First-principles data

We ran hybrid DFT (HSE06) on Si migration along Si⁴⁺–O–Si⁴⁺ in a-SiO2 in the +1 charge state (model F, crossing 14, ∠Si–O–Si = 125°) and found that its formation energy relative to the equally charged host, with the atom's chemical potential taken in crystalline Si is -0.13 eV.
When the B hop via Si2+–O–Si4+ (Si(001)/SiO2 interface, model A, crossing 27, θ(Si–O–Si) = 161°, q = +1) is calculated with HSE06 (CP2K, on a learned potential's structure, auxiliary basis: admm-tz2p), the formation energy relative to the equally charged host, with the atom's chemical potential taken in crystalline Si is 1.42 eV.
We ran hybrid DFT (HSE06) on Al hopping along Si²⁺-CH2(for O)-Si²⁺ at a thick Si(001)/SiO2 interface, model F (across 12: Si-O-Si 141°) at -0.1% strain with charge +1 and found that its formation energy relative to the equally charged host, with the atom's chemical potential taken in crystalline Si is 2.02 eV.
We ran hybrid DFT (HSE06) on the Si²⁺–O–Si⁴⁺ diffusion path of P across bridge #29 (160° angle at O) at the model B Si(001)–SiO2 interface for the q = +1 charge state and found that its formation energy relative to the equally charged host, with the atom's chemical potential taken in crystalline Si is 3.35 eV, its energy after the jump minus energy before is 0.440 eV and its migration barrier Em is 1.40 eV.
We ran hybrid DFT (HSE06) on Li hopping along O-Si⁴⁺-O at a Si(001)/SiO2 interface, model B (around 21: Si-O-Si 150° and 141°) at -1.5% strain with charge +1 and found that its formation energy relative to the equally charged host, with the atom's chemical potential taken in crystalline Si is -1.95 eV, its energy after the jump minus energy before is -0.550 eV and its migration barrier Em is 0 eV.
We ran HSE06 (VASP, on relaxed structures) on F hopping along Si³⁺-O-Si⁴⁺ at a Si(111)/SiO2 interface, model B (across 22: Si-O-Si 137°) at -2.4% strain with charge -1 and found that its formation energy relative to the equally charged host, with the atom's chemical potential taken in crystalline Si is -2.08 eV.
When the Si⁰ → Si³⁺ → O diffusion pathway of Ga at the rough Si(001)–SiO2 boundary (entry 2, Si–Si = 2.27 Å, Si–O–Si = 124°, charge state +1) is calculated with hybrid DFT (HSE06), the formation energy relative to the equally charged host, with the atom's chemical potential taken in crystalline Si is -1.20 eV, the energy after the jump minus energy before is 3.79 eV and the migration barrier Em is 5.13 eV.